Simulation summary

- rhombohedral MgSb2Se4 (R-3m, #166): r2SCAN+rVV10 net moment 0.0 μB per atom
- monoclinic Ge5Te6 (Pm, #6): HSE06+D3 net moment 0.0 μB per atom
- orthorhombic Mg3HgO4 (Pmn2_1, #31): r2SCAN+rVV10 net moment 0.0 μB per atom
- monoclinic ZnNiSi2O6 (C2/c, #15): r2SCAN+U net moment 0.0 μB per atom
- Cu2MgSnTe4 (I-42m): DFT (r2SCAN) net moment 0.0 μB per atom
- LuGeO3Cl (C2/m): hybrid DFT (HSE06) net moment 0.0 μB per atom
- cubic Fe3Ni13 (Im-3m, #229): DFT (r2SCAN) net moment 1.2 μB per atom
- monoclinic SrFeTeO6 (C2, #5): DFT (r2SCAN) net moment 0.0 μB per atom
- rhombohedral Ho3VO6 (R-3, #148): DFT (r2SCAN) (remark: 4f moments left out; the magnetic order is undecided) net moment 0.2 μB per atom
- hexagonal Ta5Al3C (P6_3/mcm, #193): DFT (r2SCAN) net moment 0.0 μB per atom
- triclinic Cu4Mo5O17 (P-1, #2): hybrid DFT (HSE06) net moment 0.0 μB per atom
- hexagonal Zr6MnBi2 (P-62m, #189): DFT (r2SCAN) net moment 0.0 μB per atom
- In2ZrSe3 (P21/m): HSEsol net moment 0.0 μB per atom
- orthorhombic Ba3Au2Sn3 (Cmcm, #63): DFT (PBEsol) net moment 0.0 μB per atom
- cubic Cu3GeH (Pm-3m, #221): r2SCAN+rVV10 net moment 0.0 μB per atom
- tetragonal ScTi3N4 (I4/mmm, #139): DFT (r2SCAN) net moment 0.0 μB per atom
- orthorhombic BaHgIn (Imm2, #44): DFT (r2SCAN) net moment 0.0 μB per atom
- rhombohedral Sm6OsO12 (R-3, #148): DFT (r2SCAN) (remark: 4f moments left out; the magnetic order is undecided) net moment 0.1 μB per atom
- triclinic Ca4Y2Al7Cr2SiO24 (P1, #1): r2SCAN+U (remark: the magnetic order is undecided) net moment 0.1 μB per atom
- tetragonal TaW2 (I4/mmm, #139): DFT (r2SCAN) net moment 0.0 μB per atom
- hexagonal Mg3SiO5 (P6_3mc, #186): DFT (r2SCAN) net moment 0.0 μB per atom
- cubic Sc2OsPb (Fm-3m, #225): DFT (r2SCAN) net moment 0.0 μB per atom
- rhombohedral Sc3IrO6 (R-3, #148): hybrid DFT (HSE06) net moment 0.0 μB per atom
- cubic GaZr4Se8 (F-43m, #216): r2SCAN+rVV10 net moment 0.0 μB per atom
- monoclinic Sr2In2SnS7 (P2_1/m, #11): r2SCAN+rVV10 net moment 0.0 μB per atom
- cubic CuGa5O8 (F-43m, #216): r2SCAN+U net moment 0.0 μB per atom
- tetragonal SrGeN (P4/nmm, #129): DFT (r2SCAN) net moment 0.0 μB per atom
- tetragonal Ti3Te2 (I4/mmm, #139): r2SCAN+rVV10 net moment 0.0 μB per atom
- orthorhombic Zr4TlC2 (Cmcm, #63): DFT (r2SCAN) net moment 0.0 μB per atom
- rhombohedral YGa2S4 (R-3m, #166): r2SCAN+rVV10 net moment 0.0 μB per atom
- 1T-TiS2 (P-3m1): r2SCAN+rVV10 net moment 0.0 μB per atom
- monoclinic Ba3LaO4 (C2/m, #12): DFT (r2SCAN) net moment 0.0 μB per atom